Simulation summary

Compound	Symmetry	System	Theory	Energy of formation [eV/atom]	expt.
triclinic NaAgXeO2	P-1, No. 2	-	DFT-r2SCAN	-0.61	-
tetragonal Rb3Rh4F16	P-4m2, No. 115	-	DFT-r2SCAN	-2.13	-
tetragonal MnScN2	I4_1/amd, No. 141	-	DFT-HSE06	-1.19	-
monoclinic Bi2WO7	C2, No. 5	-	r²SCAN+rVV10	-1.65	-
orthorhombic Cr3CN2	Immm, No. 71	-	DFT-r2SCAN	-0.47	-
triclinic Cu2Mn(PO4)2	P-1, No. 2	-	r²SCAN+U	-1.93	-
monoclinic Mg14Cd4Ni3O21	C2/m, No. 12	-	r²SCAN+U	-2.41	-
SrI2	Pbca	-	r²SCAN+rVV10	-1.94	formation enthalpy -135.5 kcal/mol, or -1.959 eV/atom (298 K)
monoclinic Zn4BeO5	P2_1, No. 4	-	DFT-r2SCAN	-1.89	-
monoclinic Fe2InO4	Cm, No. 8	-	r²SCAN+U	-1.71	-
tetragonal ScTiSi	I4/mmm, No. 139	-	DFT-r2SCAN	-0.72	-
AcSbS3	P21	no spin	r²SCAN+rVV10	-1.46	-
hexagonal Fe3Ga5O12	P-6m2, No. 187	-	DFT-r2SCAN	-1.83	-
tetragonal silicon(IV) sulfide	-	-	DFT-r2SCAN	-0.74	SiS2 (Ibam): formation enthalpy -250.6 kJ/mol (298 K)
orthorhombic Ta7BiP	Pmmm, No. 47	-	r²SCAN+rVV10	-0.02	-
CuNi4Se5	Cmc21	-	r²SCAN+rVV10	-0.32	-